First-principles data

## uncovered (0001) face of ruthenium, surface Ru atom (bonded to 9 Ru, and to Al of the adsorbate; level with the adsorbate-free surface's top heavy atom) beside intact adsorbed AlMeCl2, coverage = 0.99/nm2
PBEsol ΔSCF on r²SCAN+rVV10 geometries results
remark: its lab check passed, but had no case like this; at best metastable, as a reacted form is lower
BE(Ru 3d5/2) relative to the Fermi edge with single-line experimental calibration: 279.54 eV
Ru 3d5/2 core-level shift with respect to the substrate line: -0.45 eV